Computed values

Calculations on a Cl atom (bonded to Mo) of intact adsorbed MoO2Cl2 on bare Si0.5Ge0.5(100), with buckled dimers (p(2×2)) (coverage 0.82 per nm²) with r2SCAN ΔSCF on r2SCAN+rVV10 geometries (remark: its lab check passed, but had no case like this; one random arrangement of the alloy; at best metastable, as a reacted form is lower; less sure, as electrons probably drifted into a level that the hole pulls down) yield a core-level Cl 2p3/2 binding energy (from the vacuum level of the adsorbate-free surface, calibrated to one measured line) of 203.39 eV. Calculations on a Cl atom (bonded to S, and to Hf of the surface) of intact adsorbed SOCl2 on OH-terminated m-HfO2(-111) (terminal OH: 2.3 nm⁻², bridging OH: 2.3 nm⁻²) (adsorbed at an areal density of 0.76/nm²) with PBEsol ΔSCF on r2SCAN+rVV10 geometries (remark: its lab check passed, but had no case like this; partly dissociated, with a bond stretched by over 18%; at best metastable, as a reacted form is lower) yield a core-level Cl 2p3/2 binding energy (from the vacuum level of the adsorbate-free surface, calibrated to one measured line) of 203.42 eV. Calculations on a Cl atom (bonded to Cu of the surface) of reacted SiH2Cl2 (split into ClH2Si (on Cu and O) and Cl (on Cu)) on Cu2O(111) (clean surface) (adsorbed at an areal density of 0.81/nm²) with HSE06 ΔSCF on r2SCAN+rVV10 geometries (remark: its lab check passed, but had no case like this; another termination may be more stable; the surface is metastable, as it has a lower form; includes a rearrangement of the slab; other products may be lower) yield a core-level Cl 2p3/2 binding energy (from the vacuum level of the adsorbate-free surface, calibrated to one measured line) of 203.33 eV. With PBEsol ΔSCF on r2SCAN+rVV10 geometries, we obtain for a Cl atom (bonded to In of the surface) of reacted HCl (split into Cl (on In) and H (on O)) on fluorinated bixbyite In2O3(111) surface (3.4 bridging F/nm²) (adsorbed at an areal density of 0.56/nm²) (remark: its lab check passed, but had no case like this; other products may be lower) a core-level Cl 2p3/2 binding energy (from the vacuum level of the adsorbate-free surface, calibrated to one measured line) of 203.94 eV. With r2SCAN ΔSCF on r2SCAN+rVV10 geometries, we obtain for a Cl atom (bonded to W, and to 2 Ru of the surface) of intact adsorbed WCl5 on Ru(0001)-p(2×2)-O (θ = 1/4, hcp sites) (adsorbed at an areal density of 0.99/nm²) (remark: its lab check passed, but had no case like this) a core-level Cl 2p3/2 binding energy (from the Fermi level, calibrated to one measured line) of 198.88 eV. With r2SCAN ΔSCF on r2SCAN+rVV10 geometries, we obtain for a Cl atom (bonded to Nb; Cl-Nb 2.32 Å; one of 4 alike) of intact adsorbed NbCl5 on α-cristobalite SiO2(101) with 2.4 OSiMe3 and 2.4 OH per nm² (coverage 0.61 per nm²) (remark: its lab check passed, but had no case like this; one of several forms of this termination) a core-level Cl 2p3/2 binding energy (from the vacuum level of the adsorbate-free surface, calibrated to one measured line) of 203.86 eV. Calculations on a Cl atom (in Cl3W; bonded to W) of reacted WCl5 (split into Cl3W (on Si) and 2 × Cl (on Si)) on p(2×2) asymmetric-dimer reconstruction of clean Si(100) (adsorbed at an areal density of 0.85/nm²) with r2SCAN ΔSCF on r2SCAN+rVV10 geometries (remark: its lab check passed, but had no case like this; other products may be lower; less sure, as electrons probably drifted into a level that the hole pulls down) yield a core-level Cl 2p3/2 binding energy (from the vacuum level of the adsorbate-free surface, calibrated to one measured line) of 203.90 eV. With r2SCAN ΔSCF on r2SCAN+rVV10 geometries, we obtain for a Cl atom (in Cl3Si; bonded to Si) of the adsorbed product of the step SiCl4 → SiCl3* + Cl* on bare Co(0001) surface (adsorbed at an areal density of 1.19/nm²) (remark: its lab check passed, but had no case like this; the product may have lower forms) a core-level Cl 2p3/2 binding energy (from the Fermi level, calibrated to one measured line) of 198.90 eV. With PBEsol ΔSCF on r2SCAN+rVV10 geometries, we obtain for a Cl atom (in Cl3Si; bonded to Si; Cl-Si 2.11 Å) of the adsorbed product of the step Si2Cl6 → SiCl3* + SiCl3* (SiCl3 = trichlorosilyl) on MgO(100) (clean surface) (adsorbed at an areal density of 0.71/nm²) (remark: its lab check passed, but had no case like this; the product may have lower forms) a core-level Cl 2p3/2 binding energy (from the vacuum level of the adsorbate-free surface, calibrated to one measured line) of 203.05 eV. Calculations on a Cl atom (bonded to Si, and to Si of the surface) of intact adsorbed SiH2Cl2 on pristine (10-10) facet of β-phase Si3N4 (adsorbed at an areal density of 0.76/nm²) with r2SCAN ΔSCF on r2SCAN+rVV10 geometries (remark: its lab check passed, but had no case like this; at best metastable, as a reacted form is lower) yield a core-level Cl 2p3/2 binding energy (from the vacuum level of the adsorbate-free surface, calibrated to one measured line) of 206.81 eV. With r2SCAN ΔSCF on r2SCAN+rVV10 geometries, we obtain for a Cl atom (bonded to Al of the surface; accepting an H bond from O) of reacted HCl (split into Cl (on Al) and H (on O)) on bare (1-102) surface of α-Al2O3 (adsorbed at an areal density of 0.82/nm²) (remark: its lab check passed, but had no case like this; other products may be lower) a core-level Cl 2p3/2 binding energy (from the vacuum level of the adsorbate-free surface, calibrated to one measured line) of 203.61 eV. With PBEsol ΔSCF on r2SCAN+rVV10 geometries, we obtain for a Cl atom (bonded to 3 W of the surface; one of 3 alike) of reacted NbCl5 (split into Cl2Nb (on W) and 3 × Cl (on W)) on bare W(110) surface (adsorbed at an areal density of 0.88/nm²) (remark: its lab check passed, but had no case like this; other products may be lower) a core-level Cl 2p3/2 binding energy (from the Fermi level, calibrated to one measured line) of 199.54 eV. With RPBE ΔSCF on r2SCAN+rVV10 geometries, we obtain for a Cl atom (in Cl4Mo; bonded to Mo, and to Ir of the surface; Cl-Mo 2.50 Å, Cl-surface Ir 2.40 Å; one of 2 alike) of reacted MoCl5 (split into Cl4Mo (on Ir and O) and Cl (on Ir)) on Ir(111), with a quarter layer of O in fcc hollows (2×2) (coverage 0.98 per nm²) (remark: its lab check passed, but had no case like this; other products may be lower) a core-level Cl 2p3/2 binding energy (from the Fermi level, calibrated to one measured line) of 198.17 eV. With r2SCAN ΔSCF on r2SCAN+rVV10 geometries, we obtain for a Cl atom (bonded to 3 Ta of the surface; one of 2 alike) of the adsorbed product of the step WCl4* → WCl3* + Cl* (earlier: WCl5 dissociates at its bond to Cl) on bare Ta(110) surface (adsorbed at an areal density of 0.81/nm²) (remark: its lab check passed, but had no case like this; the product may have lower forms) a core-level Cl 2p3/2 binding energy (from the Fermi level, calibrated to one measured line) of 199.70 eV. Calculations on a Cl atom (in Cl3Si; bonded to Si; Cl-Si 2.21 Å) of the adsorbed product of the step N-H* + SiCl4 → N-SiCl3* + HCl on AlN(10-10), with one NH2 on each top Al and one H on each top N (coverage 1.08 per nm²) with r2SCAN ΔSCF on r2SCAN+rVV10 geometries (remark: its lab check passed, but had no case like this; the product may have lower forms) yield a core-level Cl 2p3/2 binding energy (from the vacuum level of the adsorbate-free surface, calibrated to one measured line) of 202.11 eV. With HSE06 ΔSCF on r2SCAN+rVV10 geometries, we obtain for a Cl atom (in AlCl2; bonded to Al; one of 2 alike) of the adsorbed product of the step O-H* + AlCl3 → O-AlCl2* + HCl on Ge(100)-(2×1) with every dimer capped by one OH and one H, the OH groups aligned on one side of the row (adsorbed at an areal density of 0.78/nm²) (remark: its lab check passed, but had no case like this; the product may have lower forms) a core-level Cl 2p3/2 binding energy (from the vacuum level of the adsorbate-free surface, calibrated to one measured line) of 203.66 eV. With PBEsol ΔSCF on r2SCAN+rVV10 geometries, we obtain for a Cl atom (bonded to Mo, and to Ti of the surface; one of 3 alike) of intact adsorbed MoOCl4 on bare TiN(100) (coverage 0.86 per nm²) (remark: its lab check passed, but had no case like this; partly dissociated, with a bond stretched by over 18%; may be in another magnetic state) a core-level Cl 2p3/2 binding energy (from the Fermi level, calibrated to one measured line) of 198.69 eV.